| Crystal | System | Theory | Remark | Substitution energy [eV] |
|---|---|---|---|---|
| B20 PdAl | Zn(Pd) defect, 1 of 16 replaced | HSE | doubtful | 1.52 |